Simulation summary

NbTiCN (R3m), neutral Nb(Ti) center, 28-atom cell; DFT-r2SCAN; mean density of states in a window of roughly ±0.4 eV centred on E_F 0.329 states/eV per atom